First-principles data

Within r2SCAN, SrPd3 (210) [Pm-3m, #221] is found to have a surface energy γ of 0.8 J/m². YOs3B2 (20-21) [P6/mmm, #191] was studied in PBE, where its surface energy γ equals 2.4 J/m². AcThSi4 [P6/mmm, #191] was studied in r²SCAN+rVV10, where its average volume per atom equals 22 A^3/atom. Within HSE06, β-GaO(OH) [Pmn21] is found to have a calculated direct band gap of 5.20 eV. Measurements on GaO(OH) (α, orthorhombic, Pnma) find an optical gap of 5.27 eV (direct allowed, sol-gel film on quartz annealed at 300 C, UV-VIS absorption). Within r²SCAN, WSe2 with 30% WS2, doped with 10^20.62 cm⁻³ Nb, grown at 820 °C with anion share 0.7 (remark: an upper limit) is found to have a log₁₀(compensating charge density/cm⁻³) of 12. Within r2SCAN, Pr3Al4Si6 (10-13) [P-3m1, #164] is found to have a WF of 3.5 eV. Si, doped with 10^19.55 cm⁻³ Ga, grown at 1200 °C was studied in r²SCAN, where its log₁₀ of the valence-band hole concentration in cm⁻³ equals 19.55 and its chemical-potential supersaturation equals -0.451 eV. MgIrGa (101) [Pnma, #62] was studied in RPBE, where its RPBE adsorption energy of C equals 1.78 eV, its RPBE adsorption energy of O equals -0.44 eV and its difference in energy of adsorption (C minus O) at the GGA-RPBE level equals 2.23 eV. Ba2Pd2In (112) [Immm, #71] was studied in r2SCAN, where its WF equals 2.6 eV. KSrBi2O6 [R3, #146] was studied in r2SCAN, where its net spin moment equals 0.0 μB per atom. PbCdBr3 [R-3, #148] was studied in r²SCAN+rVV10, where its average volume per atom equals 33 A^3/atom. Within r2SCAN, ZrNbSn [I4/mmm] is found to have a net spin moment of 0.0 μB per atom.